HfSnO4 [Cmmm], temperature: 300
functional: HSE06
lattice thermal conductivity along c at 300 K by the Boltzmann equation in HSE06: 47.95 W/(m K)

Hf₃La₄O₁₂ [R3̄], temperature: 300
functional: HSE06
lattice thermal conductivity along c at 300 K by the Boltzmann equation in HSE06: 2.09 W/(m K)

CdCuTlSiS₄ [P3₁], temperature: 300
functional: HSE06
lattice thermal conductivity along c at 300 K by the Boltzmann equation in HSE06: 0.61 W/(m K)

SnZrO₄ [Cmmm], temperature: 300
functional: HSE06
lattice thermal conductivity along c at 300 K by the Boltzmann equation in HSE06: 40.75 W/(m K)

B₂O₃ [Aea2], temperature: 300
functional: HSE06
lattice thermal conductivity along c at 300 K by the Boltzmann equation in HSE06: 72.77 W/(m K)
experiment: B2O3 (amorphous): thermal conductivity = 0.58 W/(m K) (300 K)

Mg₂SeS [P4̄m2], temperature: 300
functional: HSE06
lattice thermal conductivity along c at 300 K by the Boltzmann equation in HSE06: 16.62 W/(m K)

KCuO2 [Cmcm], temperature: 300
functional: HSE06
lattice thermal conductivity along c at 300 K by the Boltzmann equation in HSE06: 14.83 W/(m K)

Al₂Fe₃Si₃ [P1̄], temperature: 300
functional: HSE06
lattice thermal conductivity along c at 300 K by the Boltzmann equation in HSE06: 13.49 W/(m K)